Q: What does DFT-r2SCAN give for Zr₆IrAu in I4/mmm?
A: The mean atomic volume is 20.8 Å³ per atom.